Formula, Symmetry, Functional, Lattice constant a [Å], Density [g/cm³], Mean distance to the nearest neighbour [Å], Mean distance from Co to its 8 nearest neighbours [Å]
CoNbSi, F-43m, hybrid DFT (HSE06), 5.559, 6.958, 2.407, 2.407